Calculated properties

Task: estimate the binary-encounter-Bethe (BEB) theory on G0W0 levels//ωB97X-D3(BJ) result for gaseous MoF4(OH) (name: tetrafluoro(hydroxo)molybdenum) (remark: not checked against measurements).
Answer: electron-impact ionization rate coefficient (Maxwellian electrons, kT = 2 eV) 5.8e-17 m³/s, electron-impact ionization rate coefficient (Maxwellian electrons, kT = 3 eV) 7e-16 m³/s, electron-impact ionization rate coefficient (Maxwellian electrons, kT = 5 eV) 6.8e-15 m³/s and electron-impact ionization rate coefficient (Maxwellian electrons, kT = 10 eV) 4.9e-14 m³/s

Task: estimate the binary-encounter-Bethe (BEB) theory on G0W0 levels//ωB97X-D3(BJ) result for gaseous Zr(NMe2)(OH)3 (name: (dimethylamido)trihydroxozirconium) (remark: not checked against measurements).
Answer: electron-impact ionization rate coefficient (Maxwellian electrons, kT = 2 eV) 5.8e-16 m³/s, electron-impact ionization rate coefficient (Maxwellian electrons, kT = 3 eV) 4.3e-15 m³/s, electron-impact ionization rate coefficient (Maxwellian electrons, kT = 5 eV) 2.6e-14 m³/s and electron-impact ionization rate coefficient (Maxwellian electrons, kT = 10 eV) 1.3e-13 m³/s

Task: estimate the binary-encounter-Bethe (BEB) theory on G0W0 levels//ωB97X-D3(BJ) result for gaseous OsI4 (name: osmium tetraiodide) (remark: not checked against measurements).
Answer: electron-impact ionization rate coefficient (Maxwellian electrons, kT = 2 eV) 2e-15 m³/s, electron-impact ionization rate coefficient (Maxwellian electrons, kT = 3 eV) 1.3e-14 m³/s, electron-impact ionization rate coefficient (Maxwellian electrons, kT = 5 eV) 6.6e-14 m³/s and electron-impact ionization rate coefficient (Maxwellian electrons, kT = 10 eV) 2.7e-13 m³/s

Q: What does binary-encounter-Bethe (BEB) theory on G0W0 levels//ωB97X-D3(BJ) give for gaseous TaO(OMe) (name: methoxooxotantalum) (remark: not checked against measurements; spin-contaminated)?
A: The electron-impact ionization rate coefficient (Maxwellian electrons, kT = 2 eV) is 9.5e-16 m³/s, the electron-impact ionization rate coefficient (Maxwellian electrons, kT = 3 eV) is 4.9e-15 m³/s, the electron-impact ionization rate coefficient (Maxwellian electrons, kT = 5 eV) is 2.3e-14 m³/s and the electron-impact ionization rate coefficient (Maxwellian electrons, kT = 10 eV) is 9.5e-14 m³/s.

Q: What does binary-encounter-Bethe (BEB) theory on G0W0 levels//ωB97X-D3(BJ) give for gaseous Ge(SiH3)3 (name: tris(silyl)germanium) (remark: not checked against measurements)?
A: The electron-impact ionization rate coefficient (Maxwellian electrons, kT = 2 eV) is 9.2e-16 m³/s, the electron-impact ionization rate coefficient (Maxwellian electrons, kT = 3 eV) is 6.3e-15 m³/s, the electron-impact ionization rate coefficient (Maxwellian electrons, kT = 5 eV) is 3.5e-14 m³/s and the electron-impact ionization rate coefficient (Maxwellian electrons, kT = 10 eV) is 1.6e-13 m³/s.

Task: estimate the binary-encounter-Bethe (BEB) theory on G0W0 levels//ωB97X-D3(BJ) result for gaseous TaCl2(NMe2) (name: dichloro(dimethylamido)tantalum) (remark: not checked against measurements; a ground state's spin is unsure; spin-contaminated).
Answer: electron-impact ionization rate coefficient (Maxwellian electrons, kT = 2 eV) 1.7e-15 m³/s, electron-impact ionization rate coefficient (Maxwellian electrons, kT = 3 eV) 8.4e-15 m³/s, electron-impact ionization rate coefficient (Maxwellian electrons, kT = 5 eV) 3.9e-14 m³/s and electron-impact ionization rate coefficient (Maxwellian electrons, kT = 10 eV) 1.7e-13 m³/s

Task: estimate the binary-encounter-Bethe (BEB) theory on G0W0 levels//ωB97X-D3(BJ) result for gaseous Hf(MeCp)2(OMe) (name: methoxobis(methylcyclopentadienyl)hafnium) (remark: not checked against measurements).
Answer: electron-impact ionization rate coefficient (Maxwellian electrons, kT = 2 eV) 3.5e-15 m³/s, electron-impact ionization rate coefficient (Maxwellian electrons, kT = 3 eV) 1.6e-14 m³/s, electron-impact ionization rate coefficient (Maxwellian electrons, kT = 5 eV) 7.6e-14 m³/s and electron-impact ionization rate coefficient (Maxwellian electrons, kT = 10 eV) 3.3e-13 m³/s

Q: What does binary-encounter-Bethe (BEB) theory on G0W0 levels//ωB97X-D3(BJ) give for gaseous VO(OEt)3 (name: triethoxooxovanadium) (remark: not checked against measurements)?
A: The electron-impact ionization rate coefficient (Maxwellian electrons, kT = 2 eV) is 4.3e-16 m³/s, the electron-impact ionization rate coefficient (Maxwellian electrons, kT = 3 eV) is 4.1e-15 m³/s, the electron-impact ionization rate coefficient (Maxwellian electrons, kT = 5 eV) is 3e-14 m³/s and the electron-impact ionization rate coefficient (Maxwellian electrons, kT = 10 eV) is 1.7e-13 m³/s.

Task: estimate the binary-encounter-Bethe (BEB) theory on G0W0 levels//ωB97X-D3(BJ) result for gaseous AcOEt (name: ethyl acetate) (remark: not checked against measurements).
Answer: electron-impact ionization rate coefficient (Maxwellian electrons, kT = 2 eV) 1.5e-16 m³/s, electron-impact ionization rate coefficient (Maxwellian electrons, kT = 3 eV) 1.6e-15 m³/s, electron-impact ionization rate coefficient (Maxwellian electrons, kT = 5 eV) 1.3e-14 m³/s and electron-impact ionization rate coefficient (Maxwellian electrons, kT = 10 eV) 7.9e-14 m³/s

Q: What does binary-encounter-Bethe (BEB) theory on G0W0 levels//ωB97X-D3(BJ) give for gaseous TaCl2 (name: tantalum dichloride) (remark: not checked against measurements; a ground state's spin is unsure)?
A: The electron-impact ionization rate coefficient (Maxwellian electrons, kT = 2 eV) is 6.5e-16 m³/s, the electron-impact ionization rate coefficient (Maxwellian electrons, kT = 3 eV) is 4.2e-15 m³/s, the electron-impact ionization rate coefficient (Maxwellian electrons, kT = 5 eV) is 2.3e-14 m³/s and the electron-impact ionization rate coefficient (Maxwellian electrons, kT = 10 eV) is 1e-13 m³/s.

Q: What does binary-encounter-Bethe (BEB) theory on Hartree-Fock orbitals with an ωB97M-V threshold give for gaseous ZnCl2(NHMe2) (name: dichloro(dimethylamine)zinc) (remark: not checked against measurements)?
A: The electron-impact ionization rate coefficient (Maxwellian electrons, kT = 2 eV) is 3.5e-16 m³/s.

Task: estimate the binary-encounter-Bethe (BEB) theory on G0W0 levels//ωB97X-D3(BJ) result for gaseous GeMe3(OCH2CF3) (name: trimethyl(2,2,2-trifluoroethoxy)germane) (remark: not checked against measurements).
Answer: electron-impact ionization rate coefficient (Maxwellian electrons, kT = 2 eV) 2.7e-16 m³/s, electron-impact ionization rate coefficient (Maxwellian electrons, kT = 3 eV) 2.7e-15 m³/s, electron-impact ionization rate coefficient (Maxwellian electrons, kT = 5 eV) 2.1e-14 m³/s and electron-impact ionization rate coefficient (Maxwellian electrons, kT = 10 eV) 1.2e-13 m³/s

Task: estimate the binary-encounter-Bethe (BEB) theory on G0W0 levels//ωB97X-D3(BJ) result for gaseous SnH2(CF3) (name: dihydrido(trifluoromethyl)tin) (remark: not checked against measurements).
Answer: electron-impact ionization rate coefficient (Maxwellian electrons, kT = 2 eV) 2.2e-16 m³/s, electron-impact ionization rate coefficient (Maxwellian electrons, kT = 3 eV) 1.7e-15 m³/s, electron-impact ionization rate coefficient (Maxwellian electrons, kT = 5 eV) 1.1e-14 m³/s and electron-impact ionization rate coefficient (Maxwellian electrons, kT = 10 eV) 6e-14 m³/s

Q: What does binary-encounter-Bethe (BEB) theory on G0W0 levels//ωB97X-D3(BJ) give for gaseous CuClBr (name: bromochlorocopper) (remark: not checked against measurements)?
A: The electron-impact ionization rate coefficient (Maxwellian electrons, kT = 2 eV) is 2.1e-16 m³/s, the electron-impact ionization rate coefficient (Maxwellian electrons, kT = 3 eV) is 2e-15 m³/s, the electron-impact ionization rate coefficient (Maxwellian electrons, kT = 5 eV) is 1.3e-14 m³/s and the electron-impact ionization rate coefficient (Maxwellian electrons, kT = 10 eV) is 7e-14 m³/s.

Q: What does binary-encounter-Bethe (BEB) theory on G0W0 levels//ωB97X-D3(BJ) give for gaseous Al(OAc)3 (name: tris(acetato)aluminium) (remark: not checked against measurements)?
A: The electron-impact ionization rate coefficient (Maxwellian electrons, kT = 2 eV) is 2.5e-16 m³/s, the electron-impact ionization rate coefficient (Maxwellian electrons, kT = 3 eV) is 2.8e-15 m³/s, the electron-impact ionization rate coefficient (Maxwellian electrons, kT = 5 eV) is 2.3e-14 m³/s and the electron-impact ionization rate coefficient (Maxwellian electrons, kT = 10 eV) is 1.4e-13 m³/s.

Q: What does binary-encounter-Bethe (BEB) theory on G0W0 levels//ωB97X-D3(BJ) give for gaseous SbMe2(NEtMe) (name: (ethylmethylamido)dimethylantimony) (remark: not checked against measurements)?
A: The electron-impact ionization rate coefficient (Maxwellian electrons, kT = 2 eV) is 9.5e-16 m³/s, the electron-impact ionization rate coefficient (Maxwellian electrons, kT = 3 eV) is 6.3e-15 m³/s, the electron-impact ionization rate coefficient (Maxwellian electrons, kT = 5 eV) is 3.6e-14 m³/s and the electron-impact ionization rate coefficient (Maxwellian electrons, kT = 10 eV) is 1.7e-13 m³/s.

Task: estimate the binary-encounter-Bethe (BEB) theory on G0W0 levels//ωB97X-D3(BJ) result for gaseous NHBr2 (name: dibromoamine) (remark: not checked against measurements).
Answer: electron-impact ionization rate coefficient (Maxwellian electrons, kT = 2 eV) 3.3e-16 m³/s, electron-impact ionization rate coefficient (Maxwellian electrons, kT = 3 eV) 2.7e-15 m³/s, electron-impact ionization rate coefficient (Maxwellian electrons, kT = 5 eV) 1.7e-14 m³/s and electron-impact ionization rate coefficient (Maxwellian electrons, kT = 10 eV) 8.3e-14 m³/s

Task: estimate the binary-encounter-Bethe (BEB) theory on Hartree-Fock orbitals with an ωB97M-V threshold result for gaseous Nb(O)HEt2 (name: diethylhydridooxoniobium) (remark: not checked against measurements).
Answer: electron-impact ionization rate coefficient (Maxwellian electrons, kT = 2 eV) 4.3e-16 m³/s, electron-impact ionization rate coefficient (Maxwellian electrons, kT = 3 eV) 3.3e-15 m³/s, electron-impact ionization rate coefficient (Maxwellian electrons, kT = 5 eV) 2.2e-14 m³/s and electron-impact ionization rate coefficient (Maxwellian electrons, kT = 10 eV) 1.1e-13 m³/s

Task: estimate the binary-encounter-Bethe (BEB) theory on G0W0 levels//ωB97X-D3(BJ) result for gaseous MoH2F (name: fluorodihydridomolybdenum) (remark: not checked against measurements).
Answer: electron-impact ionization rate coefficient (Maxwellian electrons, kT = 2 eV) 2.6e-16 m³/s, electron-impact ionization rate coefficient (Maxwellian electrons, kT = 3 eV) 2e-15 m³/s, electron-impact ionization rate coefficient (Maxwellian electrons, kT = 5 eV) 1.2e-14 m³/s and electron-impact ionization rate coefficient (Maxwellian electrons, kT = 10 eV) 5.8e-14 m³/s

Q: What does binary-encounter-Bethe (BEB) theory on Hartree-Fock orbitals with an ωB97M-V threshold give for gaseous Ni(CO)2(NMe3) (name: dicarbonyl(trimethylamine)nickel) (remark: not checked against measurements; its ionization threshold is unsure)?
A: The electron-impact ionization rate coefficient (Maxwellian electrons, kT = 2 eV) is 6e-16 m³/s, the electron-impact ionization rate coefficient (Maxwellian electrons, kT = 3 eV) is 3.4e-15 m³/s and the electron-impact ionization rate coefficient (Maxwellian electrons, kT = 5 eV) is 2e-14 m³/s.

Q: What does binary-encounter-Bethe (BEB) theory on G0W0 levels//ωB97X-D3(BJ) give for gaseous CoCp(C4H6) (name: (butadiene)(cyclopentadienyl)cobalt) (remark: not checked against measurements)?
A: The electron-impact ionization rate coefficient (Maxwellian electrons, kT = 2 eV) is 1.2e-15 m³/s, the electron-impact ionization rate coefficient (Maxwellian electrons, kT = 3 eV) is 7.5e-15 m³/s, the electron-impact ionization rate coefficient (Maxwellian electrons, kT = 5 eV) is 4e-14 m³/s and the electron-impact ionization rate coefficient (Maxwellian electrons, kT = 10 eV) is 1.9e-13 m³/s.

Task: estimate the binary-encounter-Bethe (BEB) theory on G0W0 levels//ωB97X-D3(BJ) result for gaseous Mo(vinyl)F5 (name: pentafluoro(vinyl)molybdenum) (remark: not checked against measurements).
Answer: electron-impact ionization rate coefficient (Maxwellian electrons, kT = 2 eV) 1e-16 m³/s, electron-impact ionization rate coefficient (Maxwellian electrons, kT = 3 eV) 1.2e-15 m³/s, electron-impact ionization rate coefficient (Maxwellian electrons, kT = 5 eV) 1.1e-14 m³/s and electron-impact ionization rate coefficient (Maxwellian electrons, kT = 10 eV) 7.3e-14 m³/s

Q: What does binary-encounter-Bethe (BEB) theory on Hartree-Fock orbitals with an ωB97M-V threshold give for gaseous RuH (name: ruthenium monohydride) (remark: not checked against measurements; its ionization threshold is unsure)?
A: The electron-impact ionization rate coefficient (Maxwellian electrons, kT = 2 eV) is 5.9e-16 m³/s and the electron-impact ionization rate coefficient (Maxwellian electrons, kT = 3 eV) is 3.4e-15 m³/s.

Task: estimate the binary-encounter-Bethe (BEB) theory on G0W0 levels//ωB97X-D3(BJ) result for gaseous Rh(C5Me5)(cod) (name: (1,5-cyclooctadiene)(pentamethylcyclopentadienyl)rhodium) (remark: not checked against measurements).
Answer: electron-impact ionization rate coefficient (Maxwellian electrons, kT = 2 eV) 3.4e-15 m³/s, electron-impact ionization rate coefficient (Maxwellian electrons, kT = 3 eV) 1.9e-14 m³/s, electron-impact ionization rate coefficient (Maxwellian electrons, kT = 5 eV) 9.9e-14 m³/s and electron-impact ionization rate coefficient (Maxwellian electrons, kT = 10 eV) 4.5e-13 m³/s

Task: estimate the binary-encounter-Bethe (BEB) theory on G0W0 levels//ωB97X-D3(BJ) result for gaseous C2F (name: fluoroethynyl radical) (remark: not checked against measurements).
Answer: electron-impact ionization rate coefficient (Maxwellian electrons, kT = 2 eV) 6.8e-17 m³/s, electron-impact ionization rate coefficient (Maxwellian electrons, kT = 3 eV) 6.7e-16 m³/s, electron-impact ionization rate coefficient (Maxwellian electrons, kT = 5 eV) 4.9e-15 m³/s and electron-impact ionization rate coefficient (Maxwellian electrons, kT = 10 eV) 2.8e-14 m³/s

Task: estimate the binary-encounter-Bethe (BEB) theory on G0W0 levels//ωB97X-D3(BJ) result for gaseous SnH2I (name: dihydridoiodotin) (remark: not checked against measurements).
Answer: electron-impact ionization rate coefficient (Maxwellian electrons, kT = 2 eV) 7.2e-16 m³/s, electron-impact ionization rate coefficient (Maxwellian electrons, kT = 3 eV) 4.8e-15 m³/s, electron-impact ionization rate coefficient (Maxwellian electrons, kT = 5 eV) 2.6e-14 m³/s and electron-impact ionization rate coefficient (Maxwellian electrons, kT = 10 eV) 1.1e-13 m³/s

Q: What does binary-encounter-Bethe (BEB) theory on Hartree-Fock orbitals with an ωB97M-V threshold give for gaseous Ru(acac)3 (name: tris(acetylacetonato)ruthenium) (remark: not checked against measurements)?
A: The electron-impact ionization rate coefficient (Maxwellian electrons, kT = 2 eV) is 1.2e-15 m³/s and the electron-impact ionization rate coefficient (Maxwellian electrons, kT = 3 eV) is 8.5e-15 m³/s.

Task: estimate the binary-encounter-Bethe (BEB) theory on G0W0 levels//ωB97X-D3(BJ) result for gaseous TiCl3(O2CH) (name: trichloro(formato)titanium) (remark: not checked against measurements).
Answer: electron-impact ionization rate coefficient (Maxwellian electrons, kT = 2 eV) 2.5e-16 m³/s, electron-impact ionization rate coefficient (Maxwellian electrons, kT = 3 eV) 2.7e-15 m³/s, electron-impact ionization rate coefficient (Maxwellian electrons, kT = 5 eV) 2e-14 m³/s and electron-impact ionization rate coefficient (Maxwellian electrons, kT = 10 eV) 1.2e-13 m³/s

Q: What does binary-encounter-Bethe (BEB) theory on G0W0 levels//ωB97X-D3(BJ) give for gaseous S(O)H (name: hydridooxosulfur) (remark: not checked against measurements)?
A: The electron-impact ionization rate coefficient (Maxwellian electrons, kT = 2 eV) is 9.4e-17 m³/s, the electron-impact ionization rate coefficient (Maxwellian electrons, kT = 3 eV) is 8.5e-16 m³/s, the electron-impact ionization rate coefficient (Maxwellian electrons, kT = 5 eV) is 6e-15 m³/s and the electron-impact ionization rate coefficient (Maxwellian electrons, kT = 10 eV) is 3.3e-14 m³/s.

Q: What does binary-encounter-Bethe (BEB) theory on G0W0 levels//ωB97X-D3(BJ) give for gaseous Me2CO (name: acetone) (remark: not checked against measurements)?
A: The electron-impact ionization rate coefficient (Maxwellian electrons, kT = 2 eV) is 1.2e-16 m³/s, the electron-impact ionization rate coefficient (Maxwellian electrons, kT = 3 eV) is 1.2e-15 m³/s, the electron-impact ionization rate coefficient (Maxwellian electrons, kT = 5 eV) is 9.2e-15 m³/s and the electron-impact ionization rate coefficient (Maxwellian electrons, kT = 10 eV) is 5.6e-14 m³/s.

Q: What does binary-encounter-Bethe (BEB) theory on Hartree-Fock orbitals with an ωB97M-V threshold give for gaseous TeCl(NiPr2) (name: chloro(diisopropylamido)tellurium) (remark: not checked against measurements)?
A: The electron-impact ionization rate coefficient (Maxwellian electrons, kT = 2 eV) is 9e-16 m³/s, the electron-impact ionization rate coefficient (Maxwellian electrons, kT = 3 eV) is 6.1e-15 m³/s, the electron-impact ionization rate coefficient (Maxwellian electrons, kT = 5 eV) is 3.6e-14 m³/s and the electron-impact ionization rate coefficient (Maxwellian electrons, kT = 10 eV) is 1.8e-13 m³/s.

Task: estimate the binary-encounter-Bethe (BEB) theory on G0W0 levels//ωB97X-D3(BJ) result for gaseous TaO2Br (name: bromodioxotantalum) (remark: not checked against measurements).
Answer: electron-impact ionization rate coefficient (Maxwellian electrons, kT = 2 eV) 2.4e-16 m³/s, electron-impact ionization rate coefficient (Maxwellian electrons, kT = 3 eV) 2.2e-15 m³/s, electron-impact ionization rate coefficient (Maxwellian electrons, kT = 5 eV) 1.6e-14 m³/s and electron-impact ionization rate coefficient (Maxwellian electrons, kT = 10 eV) 8.2e-14 m³/s